First-principles data

SnSiO4 (C2) was studied in DFT (LDA) (remark: doubtful), where its directional harmonic mean hole mass ⟨1/mh*⟩⁻¹ equals 4.591 m_0.